a-B–C–N (50 at.% B, 10 at.% C and 40 at.% N, ρ = 2.961 g/cm³) by r²SCAN+rVV10 (remark: a learned potential made the glass) => Young's modulus 479 GPa, average number of nearest neighbors per atom 3.58, average distance between bonded atoms 1.541 Å, ΔE_form -0.708 eV/atom, hydrostatic pressure 8.9 GPa
a-Si–B–C (35 at.% Si, 30 at.% B and 35 at.% C, ρ = 2.308 g/cm³) by r²SCAN+rVV10 (remark: a learned potential made the glass) => Young's modulus 192 GPa, average distance between bonded atoms 1.874 Å, ΔE_form 0.293 eV/atom, hydrostatic pressure -6.6 GPa
a-B-N-H (35 at.% N and 20 at.% H, balance B, ρ = 2.505 g/cm³) by r²SCAN+rVV10 (remark: a learned potential made the glass) => Young's modulus 326 GPa, average number of nearest neighbors per atom 3.68, average distance between bonded atoms 1.552 Å, ΔE_form -0.595 eV/atom, hydrostatic pressure 6.7 GPa
a-C-H (8 at.% H, balance C, ρ = 2.359 g/cm³) by r²SCAN+rVV10 (remark: a learned potential made the glass) => Young's modulus 318 GPa, average number of nearest neighbors per atom 3.21, average distance between bonded atoms 1.459 Å, ΔE_form 0.546 eV/atom, hydrostatic pressure 0.96 GPa